First-principles data

[DFT (r2SCAN)] SrFe4Al8 (I4/mmm): Fe–Fe nearest-neighbor distance = 2.53 Å, Fe–Al nearest-neighbor distance = 2.56 Å, Sr–Al nearest-neighbor distance = 3.05 Å